DFT results

Li3NbO4 in I4/mmm, (100) surface, 10.2 Å film
functional: HISS+SOC
IP: 7.89 eV

(100) tetragonal Pt8Ti surface in I4/mmm, no. 139, film 16.6 angstroms in thickness
functional: DFT-HSE06
remark: doubtful: it includes the strain energy of another functional's geometry
E_surf: 2.30 J m-2